{"compound": "amorphous In-Ga oxide (In:Ga = 1:5)", "system": "Ga atom (bonded to 4 O; 3.88 Å from the defect) at interstitial H (charge -1; as H on metal; nearest metals Ga at 1.5 Å, Ga at 2.6 Å, Ga at 2.7 Å, In at 2.8 Å and Ga at 3.1 Å)", "method": "r2SCAN meta-GGA", "remark": "not checked against measurements; a learned potential made the glass; usually not the lowest form at this charge; includes a lasting rearrangement of the glass; without the cell's charged background, about 0.2 eV higher per unit of positive charge; with the core hole its sign may differ", "initial-state Ga 1s core-level binding energy shift relative to the Ga average in the defect-free film [eV]": 0.00, "initial-state Ga 1s core-level binding energy shift relative to the same atom in the defect-free structure [eV]": 0.23}